With r²SCAN, we obtain for Y2Rh3Si (R-3m) a Rh–Si nearest-neighbor distance of 2.51 Å and an Y–Rh nearest-neighbor distance of 2.85 Å. Calculations on SrCu2InS4 (I-42m) with r²SCAN yield a Cu–S nearest-neighbor distance of 2.38 Å, an In–S nearest-neighbor distance of 2.48 Å and a Sr–S nearest-neighbor distance of 3.04 Å. With r²SCAN, we obtain for La2Y5Sc2 (P-1) a La–Sc nearest-neighbor distance of 3.45 Å, an Y–Sc nearest-neighbor distance of 3.49 Å and a smallest yttrium–yttrium separation d_min of 3.53 Å. With r2SCAN+rVV10, we obtain for Cu2SnTe3 (Cc) a Cu–Te nearest-neighbor distance of 2.55 Å and a Sn–Te nearest-neighbor distance of 2.77 Å. Calculations on K2SrNb6F18 (R-3) with r²SCAN yield a Nb–F nearest-neighbor distance of 2.09 Å, a Sr–F nearest-neighbor distance of 2.42 Å and a K–F nearest-neighbor distance of 2.80 Å. With r²SCAN, we obtain for ScRh2Ge (P4/mmm) a Rh–Ge nearest-neighbor distance of 2.71 Å and a Sc–Rh nearest-neighbor distance of 2.71 Å. Calculations on Fe2Rh3 (I4/mmm) with r²SCAN yield a Fe–Rh nearest-neighbor distance of 2.53 Å. With r²SCAN, we obtain for PdGa2Al (Cmcm) a smallest gallium–gallium separation d_min of 2.50 Å and a Pd–Al nearest-neighbor distance of 2.53 Å.